{"formula": "Pd4GeSi", "sg": "P-6", "case": "-2.25% biaxial strain in the (0001) plane", "xc": "r2SCAN", "lattice constant a [Å]": 6.439, "lattice constant c [Å]": 7.242, "density [g/cm³]": 10.08, "mean distance to the nearest neighbour [Å]": 2.462, "shortest distance from Ge to its first shell of neighbours [Å]": 2.415, "longest distance from Ge to its first shell of neighbours [Å]": 2.752}
{"formula": "titanium orthosilicate", "sg": "P2, no. 3", "case": "biaxially strained by +1.5% in the (100) plane", "xc": "PBEsol", "lattice constant a [Å]": 5.828, "lattice constant b [Å]": 5.412, "lattice constant c [Å]": 9.378, "density [g/cm³]": 2.357, "mean distance to the nearest neighbour [Å]": 1.677, "shortest distance from O to its first shell of neighbours [Å]": 1.625}
{"formula": "In2GaBN4", "sg": "Cm, no. 8", "xc": "PBE", "shortest distance from N to its first shell of neighbours [Å]": 1.504, "longest distance from N to its first shell of neighbours [Å]": 2.134}
{"formula": "BiNbLi2O6", "sg": "R3, no. 146", "xc": "PBE0@PBE", "calculated smallest direct gap [eV]": 3.600}